Calculated properties

When Y segregant at the N-terminated Cu(111)/TiN(111) coincidence interface (Γ = 1/0.66 atoms/nm², 4:3 interface supercell, twisted by 30°, TiN lattice strained -2.4% and -2.4%) is calculated with DFT-r2SCAN (remark: not checked against measurements; an idealized interface, with no sites tried inside the TiN; may depend strongly on the coverage; the two sides sheared, so it depends on the coverage), the free-surface segregation energy from a substitutional site in bulk Cu (negative if bound) (solute on the Cu fracture surface) is -1.73 eV.
We ran DFT-r2SCAN on Ga impurity in the Σ17 (410)/[001] symmetrical tilt grain boundary of fcc Cu (solute coverage of one atom per 0.79 nm²) (remark: not checked against measurements) and found that its free-surface segregation energy from a substitutional site in bulk Cu (negative if bound) (solute left where the cleavage finds it) is -0.47 eV.